First-principles data

- Zn16SeS15 in I-43m, #217: r2SCAN bulk modulus 78 GPa
- fcc Cu: r2SCAN bulk modulus 164 GPa; vs observed: bulk modulus 137 GPa (300 K)
- D022 TaNi3: r²SCAN+rVV10 bulk modulus 251 GPa
- Sc2Au in Pnma, #62: LDA bulk modulus 96 GPa
- Au2ZrAl in Fm-3m, #225: r²SCAN+rVV10 bulk modulus 156 GPa
- Sr2AgO2Cl in R-3m: r²SCAN+rVV10 bulk modulus 58 GPa
- Ca15PdS16 in Im-3m, #229: r2SCAN bulk modulus 63 GPa
- D022 TiAl3 in I4/mmm, #139: r²SCAN+rVV10 bulk modulus 117 GPa; vs observed: bulk modulus 105.6 GPa (tI8, polycrystal, average of single-crystal constants)
- LiSn3 in I4/mmm: r²SCAN+rVV10 bulk modulus 48 GPa
- zinc-blende GaBi: r2SCAN bulk modulus 43 GPa